crystal  symmetry  system  theory  remark  result
RuIrO4  I41md  neutral H interstitial, 24-atom cell  DFT (PBEsol)  -  average DOS within approximately ±0.4 eV of the Fermi level 0.456 states/eV per atom
NbSe$_{2}$I$_{2}$  -  neutral Se monovacancy (V$_\text{Se}$) (site 1 of 2) in a sheet, cell size N$_{atoms}$ = 30  DFT (PBEsol)  doubtful  electron affinity χ 4.09 eV
W4AlSe8  F-43m  (001) surface, 15.2 Å film  r²SCAN+D3(BJ)+SOC  -  WF 4.62 eV
Ga3AlSeTe5  Cm  (010) surface, 4.1 Å film  DFT-LDA  -  E$_{vac}$ − E$_{VBM}$ 5.57 eV